DFT results

According to r²SCAN on HSE06 geometries, Al on Si's site next to C on Si's site in 4H-SiC (P63mc) (4H polytype, charge 0, spin 1/2, on the quasi-cubic site of Si and the quasi-cubic site of Si, about C1 symmetry, nucleus: Si with 4 C at 1.86 to 1.94 Å, 1.94 Å from the atom with the most spin) (remark: the isotropic part lacks core polarization) has a ²⁹Si isotropic hf coupling (A_xx + A_yy + A_zz)/3 of 20.2 MHz and a ²⁹Si anisotropic HFCC A_aniso (A∥ = A_iso + 2A_aniso) of -0.36 MHz.